Calculated properties

## tetragonal Pd2AuZn3 (P4/mmm), +1.5% (001) biaxial strain, out-of-plane dimension fixed
optB86b-vdW results
near-Fermi-level density of states (DOS, window half-width ≈ 0.2 eV): 0.317 states/eV per atom
total energy per atom referenced to zero strain: 5.491 meV atom⁻¹
average in-plane normal stress (+ tensile, − compressive): 4.062 GPa

## monoclinic Nb5VMo2 (C2)
r2SCAN+rVV10 results
average volume per atom: 16.7 Å³/atom

## rhombohedral Ti2AlN (R3m)
PBEsol+DMFT results
largest long-lived d-shell local moment in the paramagnetic state: 0.099 μ_B
maximum short-time (τ = 0) d-shell moment: 1.560 μ_B
ratio of the quasiparticle effective mass to the band mass: 1.164

## Cd2Hg2ZnS5 (Cm)
DFT-LDA results
average volume per atom: 23.2 Å³/atom

## orthorhombic In3Ga2N5 (Imm2)
r2SCANh results
computed band-gap energy: 1.06 eV

## RbScF2Br2 (P4/mmm)
DFT-LDA results
computed band-gap energy: 3.49 eV

## BaTa2O6 (P-31m), +0.8% biaxial strain in the (0001) plane
hybrid DFT (HSE06) results
computed band-gap energy: 5.77 eV
measured: unstrained BaTa2O6 (orthorhombic): band gap 4.1 eV

## FeVO4 (F222)
DFT (PBEsol) results
computed band-gap energy: 0.00 eV
measured: FeVO4 (phase I, P-1): band gap 2.1 eV